Computed values

## Ti3MoIr (Cmcm), (001) facet, 4.4 Å film
PBEsol results
E_surf: 2.38 J/m2

## CdSe (P42/mnm), (001) facet, 4.3 Å film
PET-MAD-S 1.6 (machine-learned potential) results
E_surf: 0.36 J/m2

## Mg2Ge (P-62m), (10-10) facet, 6.2 Å film
MS-B86bl results
remark: doubtful: it includes the strain energy of another functional's geometry
E_surf: 0.90 J/m2

## La3B2N4 (Immm), (100) facet, 7.2 Å film
PBEsol results
E_surf: 1.41 J/m2

## Sc5RhGa4 (P4/mmm), (110) facet, 9.3 Å film
r²SCAN results
E_surf: 1.33 J/m2

## Y3Pd2Sn3 (P-62m), (10-10) facet, 19.6 Å film
r2SCAN+SOC results
remark: doubtful: it includes the strain energy of another functional's geometry
E_surf: 1.33 J/m2

## ZnGePAs (Cc), (010) facet, 7.8 Å film
PBEsol results
E_surf: 0.77 J/m2

## FeRhCo2 (I-4m2), (100) surface, 7.2 Å film
HSE06 results
remark: doubtful: it includes the strain energy of another functional's geometry
E_surf: 1.93 J/m2

## PdAuAg4 (C2/m), (010) facet, 8.1 Å film
r²SCAN results
E_surf: 1.13 J/m2

## TiMo (Pmmn), (100) facet, 11.1 Å film
HSE06 results
remark: doubtful: it includes the strain energy of another functional's geometry
E_surf: 2.50 J/m2

## Y5Pd4In (P4/mmm), (101) facet, 13.7 Å film
PBEsol results
E_surf: 1.49 J/m2

## Ti5MnRh4 (P4/mmm), (101) surface, 8.7 Å film
MACE-MPA-0 (machine-learned potential) results
E_surf: 2.33 J/m2

## Pt3AuZn4 (P4/mmm), (110) facet, 10.1 Å film
r2SCAN+SOC results
remark: doubtful: it includes the strain energy of another functional's geometry
E_surf: 1.61 J/m2

## CaZn3Ge2 (C2/m), (100) facet, 7.2 Å film
PET-MAD-S 1.6 (machine-learned potential) results
E_surf: 0.87 J/m2

## RhAl2 (P-62m), (10-10) surface, 6.1 Å film
optB88-vdW results
remark: doubtful: it includes the strain energy of another functional's geometry
E_surf: 1.69 J/m2

## MoIr2 (Cmcm), (010) facet, 14.3 Å film
HSE06 results
remark: doubtful: it includes the strain energy of another functional's geometry
E_surf: 3.69 J/m2

## Zr3MnAl3Si2 (P-62m), (10-10) facet, 11.4 Å film
SevenNet-l3i5 (machine-learned potential) results
E_surf: 1.80 J/m2

## Rh (Fm-3m), (001) surface, 9.4 Å film
PBEsol results
E_surf: 2.77 J/m2

## CaPd2In7 (I4/mmm), (100) facet, 9.2 Å film
rev-vdW-DF2 results
remark: doubtful: it includes the strain energy of another functional's geometry
E_surf: 0.82 J/m2

## Li2TlMnBr6 (P-1), (100) facet, 20.8 Å film
r²SCAN results
E_surf: 0.14 J/m2

## Hf2CoCuGe2 (P3m1), (11-20) facet, 8.1 Å film
r²SCAN results
E_surf: 2.08 J/m2

## FrMnBr3 (P63/mmc), (10-10) facet, 13.2 Å film
PBEsol results
remark: not the ground state
E_surf: 0.10 J/m2

## Ti4Fe2As3 (Amm2), (010) surface, 11.1 Å film
PBEsol results
E_surf: 2.28 J/m2

## Cu2ZnSiS3Se (Cm), (010) surface, 3.7 Å film
PBEsol results
E_surf: 0.56 J/m2

## Ta2Al (I41/amd), (001) facet, 12.9 Å film
rev-vdW-DF2 results
remark: doubtful: it includes the strain energy of another functional's geometry
E_surf: 2.31 J/m2

## Ti2Mo5 (R-3m), (0001) facet, 19.1 Å film
PET-MAD-S 1.6 (machine-learned potential) results
E_surf: 3.50 J/m2

## Ti2Ga (Cmcm), (001) facet, 6.8 Å film
PET-OMat-S (machine-learned potential) results
E_surf: 1.67 J/m2

## Cu2O3 (Fdd2), (010) surface, 8.9 Å film
LDA+U results
remark: doubtful: it includes the strain energy of another functional's geometry
E_surf: 1.66 J/m2

## Zr2O (P-3m1), (11-20) facet, 8.2 Å film
MS-PBEl results
remark: doubtful: it includes the strain energy of another functional's geometry
E_surf: 1.78 J/m2

## Mg3Rh2NiIn3 (P-62m), (10-10) facet, 19.6 Å film
r2SCAN+rVV10 results
E_surf: 1.53 J/m2

## CdCN2 (R-3m), (11-20) facet, 15.9 Å film
r2SCAN+D3(BJ) results
E_surf: 0.71 J/m2

## Cs2SbOF5 (I4mm), (100) facet, 12.6 Å film
HSE06 results
E_surf: 0.10 J/m2